1. Rb2TlFeF6 (Fm-3m): PBE+U unit-cell edge length a 9.232 Å
2. L12 AgAu3: DFT-PBEsol unit-cell edge length a 4.070 Å, D_calc 17.21 g/cc, mean nearest-neighbour distance 2.878 Å, shortest center-to-vertex distance in the Au coordination polyhedron 2.878 Å, maximum distance from Au to its first-shell neighbors 2.878 Å
3. In3AlSb4 (Amm2): DFT-PBE unit-cell edge length a 4.618 Å, lattice parameter b 9.244 Å, unit-cell edge length c 13.06 Å, D_calc 5.113 g/cc, mean nearest-neighbour distance 2.787 Å
4. TaNbCo6 (P4/mmm): DFT-PBE unit-cell edge length a 3.631 Å, unit-cell edge length c 7.262 Å, D_calc 10.88 g/cc, mean nearest-neighbour distance 2.567 Å, shortest center-to-vertex distance in the Co coordination polyhedron 2.566 Å, maximum distance from Co to its first-shell neighbors 2.569 Å